Computed values

We ran HSE06 on a (11-20)-oriented KGdTe2 surface in R-3m, no. 166 (8.9 Å film) and found that its E_vac − E_CBM is 2.86 eV.

We ran r2SCAN on a (100)-oriented CsNaHgTe2 surface in I-4m2, no. 119 (4.8 Å film) and found that its E_vac − E_CBM is 2.86 eV.

We ran r2SCAN on a (100)-oriented BaSe2S surface in P-421m, no. 113 (3.5 Å film) and found that its E_vac − E_CBM is 3.31 eV.

We ran PBEsol on a (11-20)-oriented ordered In0.25Al0.75As surface in P3m1, no. 156 (4.1 Å film) and found that its E_vac − E_CBM is 3.75 eV.

When a (100)-oriented Al6PAs5 surface in C2, no. 5 (12.0 Å film) is calculated with vdW-DF-cx, the E_vac − E_CBM is 4.27 eV.

We ran HISS on a (001)-oriented YScN2 surface in I41/amd, no. 141 (13.9 Å film) and found that its E_vac − E_CBM is 2.43 eV.

When the (11-20) surface of CsBr3 in R-3m (12.8 Å film) is calculated with PBEsol, the E_vac − E_CBM is 4.28 eV.

Measurements on V2O5 (Pmmn) find an electron affinity of 6.46 eV. When a 2D slab of V2O5 (divanadium pentoxide) in P21/c, no. 14 (1 layer) is calculated with LDA+U, the E_vac − E_CBM is 6.24 eV.

We ran HSE06 on a film with its surfaces parallel to the (010) planes of ordered Cd0.8Zn0.2S (about 10 Å thick ({110} on the underlying cubic axes), with Se for the outermost S) and found that its E_vac − E_CBM is 3.84 eV.

We ran HSE03 on the (100) surface of AgZn2BO4 in I-42m (11.8 Å film) and found that its E_vac − E_CBM is 5.33 eV.

We ran r2SCAN on a (11-20)-oriented BaAuZnIn surface in R3m, no. 160 (4.5 Å film) and found that its E_vac − E_CBM is 3.31 eV.

We ran HSEsol on a (100) film of HgZnSe2 (about 11 Å thick ({10-10} on the underlying hexagonal axes)) and found that its E_vac − E_CBM is 4.41 eV.

When Sb2Se3 (Pnma) is measured, the electron affinity is 4.15 eV. We ran rev-vdW-DF2 on a sheet of orthorhombic Sb2Se3 in Pnma (2 layers) and found that its E_vac − E_CBM is 4.50 eV.

When a (100)-oriented ordered In0.8Ga0.2As surface in I-4, no. 82 (14.2 Å film) is calculated with r2SCAN, the E_vac − E_CBM is 3.80 eV.

We ran GAM on a 2D slab of Pb2HgO2Cl2 in C2/m, no. 12 (1 layer) and found that its E_vac − E_CBM is 2.93 eV.

We ran HSE06 on a (100)-oriented YCoSn surface in Pnma, no. 62 (7.2 Å film) (remark: doubtful) and found that its E_vac − E_CBM is 4.14 eV.

When the (100) surface of TiGeO4 in I-4m2 (3.7 Å film) is calculated with r²SCAN+SOC, the E_vac − E_CBM is 4.30 eV.

We ran LDA on the (11-20) surface of CdHg3S2Te2 in R3m (6.6 Å film) and found that its E_vac − E_CBM is 4.54 eV.

When a (100) film of CsCdAs (about 9 Å thick (on the ordered crystal's own axes), with Sb for the outermost As) is calculated with LDA, the E_vac − E_CBM is 2.61 eV.

When a (010)-oriented PbCd2Se3 surface in C2/c, no. 15 (6.2 Å film) is calculated with r2SCAN, the E_vac − E_CBM is 3.96 eV.

We ran BEEF-vdW on a (010)-oriented Sc2In2GaN5 surface in Immm, no. 71 (4.6 Å film) and found that its E_vac − E_CBM is 3.60 eV.

When the (010) surface plane of K2Ti2O5 (potassium dititanate) in C2/m, no. 12 (7.5 Å film) is calculated with PBEsol, the E_vac − E_CBM is 1.89 eV.

When O substituting for F (site 2 of 6) in a sheet of ZnBi2F12 (8.33% O) is calculated with HLE16 (remark: doubtful), the E_vac − E_CBM is 10.12 eV.

We ran PBEsol on a (11-20)-oriented CsNaPH surface in P3m1, no. 156 (10.2 Å film) and found that its E_vac − E_CBM is 1.99 eV.

When a 2D slab of CoTeI in P21/m, no. 11 (2 layers) is calculated with SCAN, the E_vac − E_CBM is 4.20 eV.

We ran r²SCAN+rVV10 on a (010)-oriented RbSr2TaO5 surface in Immm, no. 71 (12.5 Å film) and found that its E_vac − E_CBM is 2.71 eV.

We ran r2SCAN on the (110) surface of Ca2AuN in Cmcm (3.4 Å film) and found that its E_vac − E_CBM is 1.90 eV.

We ran WC on a (11-20)-oriented Hg3S2Se surface in P3m1, no. 156 (8.4 Å film) (remark: doubtful: the cells may differ in a second way, such as a distortion that only some of them made, so their differences needn't come from the stated change) and found that its E_vac − E_CBM is 4.40 eV.

We ran PBEsol on a (100)-oriented Ag2SnS2Te surface in Cmc21, no. 36 (6.1 Å film) and found that its E_vac − E_CBM is 4.33 eV.

When a (11-20)-oriented RbFeO6I surface in P312, no. 149 (7.5 Å film) is calculated with PBEsol, the E_vac − E_CBM is 6.13 eV.

We ran HSE06 on a (11-20)-oriented Tl2MnSnCl6 surface in R-3, no. 148 (11.1 Å film) (remark: not the ground state) and found that its E_vac − E_CBM is 2.86 eV.

When a 2D slab of ordered MoS0.5Te1.5 is calculated with HSE12 (remark: doubtful), the E_vac − E_CBM is 4.04 eV.